[r2SCAN] an extra Ca atom in amorphous Zn2SiO4, charge +2, mean over cells (remark: a learned potential made the glass): Bader net charge qB of Ca at the initial site of the migration path = 1.66 e, total magnetization at the starting point of the migration path = 0.0 μ_B, distance from Ca to its nearest atom at the start of migration = 2.29 Å, strain energy of the glass in the initial state of migration = 2.36 eV
[r2SCAN] Ru [P63/mmc], Ca migration by the vacancy mechanism, on Ru's site, paired with a vacancy of Ru: QB(Ca, TS) from Bader charge analysis = 1.17 e, local magnetic moment on Ca in the transition state = 0 μ_B, relaxation volume at the saddle point = 6.4 Å³, minimum Ca-Ru distance at the transition state = 2.65 Å
[r2SCAN] Ni3Si [Pm-3m], Ca on Ni's site: Bader charge on Ca = 1.11 e, Ca site moment, m(Ca) = 0 μ_B, relaxation volume = 15.3 Å³, closest Ca-Ni contact = 2.57 Å, closest Ca-Si contact = 2.70 Å
[r2SCAN] HfC [No. 225], Ca diffusing by the vacancy mechanism, on the Hf sublattice, in a pair with one Hf vacancy: net atomic charge of Ca from Bader analysis, lowest-energy state = 1.33 e, magnetic moment of the calcium atom in the minimum-energy configuration = 0.09 μ_B, relaxation volume in the lowest-energy state = 7.5 Å³, shortest Ca-C distance in the lowest-energy state = 2.42 Å
[r2SCAN] wurtzite AlN [No. 186], Ca–O complex (Ca_Al–O_N), charge 0, atom: Ca with 4 N at 2.18 to 2.92 Å and 1 O at 2.21 Å, part of the defect: ground-state Bader charge of Ca = 1.41 e
[rev-vdW-DF2] one Ca atom on a free-standing 1H-TaS₂ sheet with an O impurity on one S site of the upper surface, adsorption from the upper side, relaxed: Bader charge of Ca = 1.51 e, Hirshfeld-partitioned spin magnetization on Ca = 0.00 μ_B, net spin moment = 0.0 μ_B, shortest Ca–O distance d_min = 2.12 Å, shortest Ca–S distance d_min = 2.66 Å, shortest Ca–Ta distance d_min = 3.36 Å
[r2SCAN] monoclinic Ga₂O₃, Ca–Ge complex (Ca_Ga–Ge_Ga), charge 0, on the Ga site with 6 O at 1.94 to 2.07 Å and the Ga site with 4 O at 1.84 to 1.87 Å, atom: Ca with 6 O at 2.20 to 2.31 Å, part of the defect: ground-state Bader charge of Ca = 1.56 e
[r2SCAN] Mo₃Si [No. 223], Ca diffusing by the vacancy mechanism, on the Mo sublattice, in a pair with one Mo vacancy: net atomic charge of Ca from Bader analysis, lowest-energy state = 1.22 e, magnetic moment of the calcium atom in the minimum-energy configuration = 0 μ_B, relaxation volume in the lowest-energy state = 1.9 Å³, shortest Ca-Si distance in the lowest-energy state = 2.68 Å, shortest Ca-Mo distance in the lowest-energy state = 2.92 Å
[r2SCAN] baddeleyite (ZrO₂), Ca–N complex (Ca_Zr–N_O), charge +3, on the O site with 3 Zr at 2.05 to 2.16 Å, atom: Ca with 6 O at 2.15 to 2.35 Å, part of the defect: ground-state Bader charge of Ca = 1.56 e
[r2SCAN] Ir [No. 225], Ca diffusing by the vacancy mechanism, on the Ir sublattice, in a pair with one Ir vacancy: net atomic charge of Ca from Bader analysis, lowest-energy state = 1.25 e, magnetic moment of the calcium atom in the minimum-energy configuration = 0 μ_B, relaxation volume in the lowest-energy state = 1.4 Å³, shortest Ca-Ir distance in the lowest-energy state = 2.70 Å
[r2SCAN] ZnS [No. 216], Ca_Zn at the (111) intrinsic stacking fault, charge state 0: net atomic charge of Ca from Bader analysis, site nearest the fault plane = 1.50 e, dNN(Ca), site closest to fault plane = 2.622 Å, Bader charge of Ca far from the fault = 1.50 e, dNN(Ca) far from the fault = 2.62 Å, relaxation volume far from the fault = 18.7 Å³